Formula & Space group & Case & Method & Remark & Result \\
\hline
W$_2$SrBa$_2$O$_9$ & R$\bar{3}$m, no. 166 & [1$\bar{1}$00]–[0001] shear strain: +1.12% & DFT (r2SCAN) & - & wavenumber of the lowest-lying optical phonon at the Brillouin zone centre (negative if imaginary) -27.74 cm⁻¹; average electronic part of the relative permittivity 4.452; static refractive index n(0) averaged over directions 2.110 \\
Pb4SSeTe2 & Pmm2 & - & DFT (LDA) & doubtful: the gap is so narrow that the bands may be crossed or inverted & calculated band-gap energy 0.08 eV \\
AlGeO$_3$ & P$\bar{3}$1m, no. 162 & - & DD-PBE0+SOC & - & calculated smallest direct gap 6.248 eV \\
Ag$_3$Pd$_2$ & C2/m, no. 12 & - & DFT (PBEsol) & - & compression modulus 150 GPa \\
ZrCdGa2 & P4/mmm & - & DFT (PBEsol) & - & electronic density of states near the Fermi level (within about 0.2 eV) 0.298 states/eV per atom; G$_H$ 56.04 GPa; aggregate Young's modulus Y (VRH) 142.7 GPa; elastic stiffness coefficient c$_{11}$ 168.9 GPa; elastic stiffness coefficient c$_{12}$ 75.59 GPa; elastic stiffness coefficient c$_{13}$ 66.97 GPa \\
VZrBr$_6$ & P$\bar{3}$1m, no. 162 & - & PET-OMat-S+D3(BJ) (machine-learned potential) & - & E$_{form}$ -1.46 eV/atom \\
Al$_2$Cu$_3$AgNi & Cm, no. 8 & - & MACE-MPA-0 (machine-learned potential) & - & Debye temperature (elastic) 326.2 K \\
ordered ScSb$_{0.2}$As$_{0.8}$ & Immm, no. 71 & - & DFT (r2SCAN) & - & cell volume per atom 21.5 Å³/atom \\
K2MoOF5 & I4mm & - & BEEF-vdW & - & E$_{form}$ -2.76 eV/atom \\
Al$_3$ZnSc$_2$ & R$\bar{3}$m, no. 166 & - & DFT (PBEsol) & - & elastic stiffness coefficient c$_{33}$ 191.9 GPa; elastic stiffness coefficient c$_{44}$ 67.21 GPa; ν$_H$ 0.197; polycrystalline longitudinal sound velocity 7.020 km/s; S-wave velocity of the polycrystalline material 4.311 km/s; Debye temperature (elastic) 547.7 K \\
barytocalcite CaBaC2O6 & - & - & hybrid DFT (HSE06) & - & mean bond length at the Ca site for 7-fold coordination 2.403 Å \\
potassium calcium bromide & Cmcm, no. 63 & (001) biaxial strain, ε$_∥$ = -2.25%, ε$_⊥$ = 0 & hybrid DFT (HSE06) & - & calculated smallest direct gap 5.790 eV; strain-induced change in total energy 4.645 meV/atom; average in-plane normal stress (+ tensile, − compressive) -1.058 GPa \\